DFT results

At the DFT-r2SCAN level, an ordered alloy with Sc on 1 of 4 Al sites in aluminum nitride (P63mc, no. 186) (hexagonal wurtzite, P3m1-symmetric Al3ScN4 cell with no net charge, containing pure Sc (0001) atomic layers, stretched along [0001], free of lateral and shear stress) shows a strain energy at 1% tensile strain of 0.9 meV/atom, a strain energy at 2.5% tensile strain of 5.8 meV/atom, a strain energy at 5% tensile strain of 24.0 meV/atom, a strain energy at 7.5% tensile strain of 54.7 meV/atom, a strain energy at 10% tensile strain of 96.9 meV/atom and a strain energy at 12.5% tensile strain of 148.5 meV/atom.
According to DFT-r2SCAN, an ordered alloy with Mg on 1 of 16 Ge sites in Ge (Fd-3m) (neutral Ge15Mg cell of symmetry F-43m, in shear on (111) along [11-2], other stresses relaxed) has a strain energy at 21% shear strain of 77.8 meV/atom, a strain energy at 24.5% shear strain of 102.1 meV/atom, a strain energy at 25.8% shear strain of 111.4 meV/atom, a strain energy at 28% shear strain of 126.8 meV/atom and a strain energy at 31.5% shear strain of 151.1 meV/atom.
At the DFT-r2SCAN level, an ordered alloy with Sn on 1 of 16 Si sites in silicon (Fd-3m, no. 227) (charge-neutral Si15Sn cell with F-43m symmetry, under [111] uniaxial tensile stress, remaining stresses zero) shows a strain energy at 1% tensile strain of 1.2 meV/atom, a strain energy at 2.5% tensile strain of 7.2 meV/atom, a strain energy at 5% tensile strain of 27.9 meV/atom, a strain energy at 7.5% tensile strain of 60.7 meV/atom, a strain energy at 10% tensile strain of 104.0 meV/atom and a strain energy at 12.5% tensile strain of 155.6 meV/atom.
At the DFT-r2SCAN level, an ordered alloy with N on 1 of 16 C sites in C (Fd-3m) (neutral C15N cell of symmetry R3m, in shear on (111) along [11-2], other stresses relaxed) (remark: the cell distorts with no load, and only one orientation of that was followed) shows a strain energy at 9.6% shear strain of 70.3 meV/atom.
According to DFT-r2SCAN, aluminium oxide (R-3c, no. 167) (corundum prototype, [2-1-10] tensile test, uniaxial stress state) has a strain energy at 1% tensile strain of 1.1 meV/atom, a strain energy at 2.5% tensile strain of 7.0 meV/atom, a strain energy at 5% tensile strain of 27.1 meV/atom, a strain energy at 7.5% tensile strain of 58.7 meV/atom, a strain energy at 10% tensile strain of 99.6 meV/atom and a strain energy at 12.5% tensile strain of 147.2 meV/atom.
According to DFT-r2SCAN, gallium(III) arsenide (F-43m, no. 216) ((110)[001] shear loading, all other σij = 0) has a strain energy at 21% shear strain of 186.2 meV/atom, a strain energy at 24.5% shear strain of 251.2 meV/atom, a strain energy at 28% shear strain of 325.2 meV/atom, a strain energy at 31.5% shear strain of 407.6 meV/atom, a strain energy at 33.2% shear strain of 453.2 meV/atom and a strain energy at 35% shear strain of 500.3 meV/atom.
At the DFT-r2SCAN level, ruthenium aluminide (Pm-3m, no. 221) (one-dimensional strain normal to (100), laterally clamped) (remark: run without spin, though a magnetic state lies lower at the highest stress) shows a strain energy at 1.2% tensile strain of 1.9 meV/atom, a strain energy at 3% tensile strain of 11.8 meV/atom, a strain energy at 6% tensile strain of 44.5 meV/atom, a strain energy at 9% tensile strain of 94.4 meV/atom, a strain energy at 12% tensile strain of 158.2 meV/atom and a strain energy at 15% tensile strain of 233.4 meV/atom.